Q: What does DFT-PBEsol give for the scandium nitride Sc2N [P-3m1, No. 164] (on the lattice of Sc2O)?
A: The minimum optical phonon frequency ω_min at the Γ point (imaginary modes negative) is 221.0 cm^-1.

Task: estimate the PET-MAD-S 1.6 (machine-learned potential) result for Sn2CdS2Se [P3m1, No. 156].
Answer: minimum optical phonon frequency ω_min at the Γ point (imaginary modes negative) 35.18 cm^-1

Q: What does DFT-HSE06 give for RbCl2F [P4/mmm, No. 123] (+1% uniaxial strain along [100])?
A: The minimum optical phonon frequency ω_min at the Γ point (imaginary modes negative) is 57.73 cm^-1.

Task: estimate the DFT-r2SCAN result for the sodium copper carbide NaCuC2 [P4/mmm, No. 123].
Answer: minimum optical phonon frequency ω_min at the Γ point (imaginary modes negative) 98.70 cm^-1

Task: estimate the DFT-PBEsol result for Na2SnTeO6 [R3, No. 146] (+2% uniaxial strain along [0001]).
Answer: minimum optical phonon frequency ω_min at the Γ point (imaginary modes negative) 134.7 cm^-1, average electronic part of the relative permittivity 3.313, directionally averaged long-wavelength refractive index 1.820 and Δn (ne − no) -0.228

Q: What does PET-OMat-S (machine-learned potential) give for Al2SbAs [P4/mmm, No. 123] (+1.2% uniaxial strain along [110])?
A: The minimum optical phonon frequency ω_min at the Γ point (imaginary modes negative) is -81.52 cm^-1.

Q: What does DFT-HSE06 give for L12 Ni3Co?
A: The minimum optical phonon frequency ω_min at the Γ point (imaginary modes negative) is 197.6 cm^-1.

Task: estimate the DFT-PBEsol result for the yttrium cobalt copper carbide Y2CoCuC [P4/mmm, No. 123].
Answer: minimum optical phonon frequency ω_min at the Γ point (imaginary modes negative) 45.39 cm^-1, ab-plane electron-phonon resistivity at 300 K 21.68 μΩ·cm, e-ph resistivity at 300 K (I ∥ c) 10.93 μΩ·cm, λe-ph 0.241 and electron mean free path λ (300 K) 10.49 nm

Task: estimate the DFT-r2SCAN result for the barium iron carbide BaFe2C2 [I4/mmm, No. 139] (+3% biaxial strain in the (001) plane).
Answer: minimum optical phonon frequency ω_min at the Γ point (imaginary modes negative) 85.36 cm^-1

Task: estimate the DFT-r2SCAN result for rock-salt strontium oxide (+0.5% uniaxial strain along [110]).
Answer: minimum optical phonon frequency ω_min at the Γ point (imaginary modes negative) 213.0 cm^-1

Task: estimate the DFT-PBEsol result for Sr2Ca4TeSe5 [C2, No. 5].
Answer: minimum optical phonon frequency ω_min at the Γ point (imaginary modes negative) 80.57 cm^-1

Q: What does DFT-r2SCAN give for Fr6H2BrCl3 [Cm, No. 8] (-3% biaxial strain in the (100) plane)?
A: The minimum optical phonon frequency ω_min at the Γ point (imaginary modes negative) is 19.87 cm^-1, the average electronic part of the relative permittivity is 2.668 and the directionally averaged long-wavelength refractive index is 1.633.

Task: estimate the DFT-PBEsol result for the cesium sodium scandium chloride CsNa2ScCl6 [R3, No. 146].
Answer: minimum optical phonon frequency ω_min at the Γ point (imaginary modes negative) 28.27 cm^-1, average electronic part of the relative permittivity 2.825, directionally averaged long-wavelength refractive index 1.681 and Δn (ne − no) -0.006

Task: estimate the DFT-r2SCAN result for the Mn-Rh compound MnRh4 [I4/m, No. 87] (remark: not the ground state).
Answer: minimum optical phonon frequency ω_min at the Γ point (imaginary modes negative) 160.9 cm^-1

Task: estimate the DFT-HSE06 result for the Ni-Au-Ga compound NiAu2Ga [Pmmm, No. 47].
Answer: minimum optical phonon frequency ω_min at the Γ point (imaginary modes negative) 42.60 cm^-1

Task: estimate the r2SCAN+rVV10 result for GeClBr [C2/m, No. 12] (at 4 GPa).
Answer: minimum optical phonon frequency ω_min at the Γ point (imaginary modes negative) 60.36 cm^-1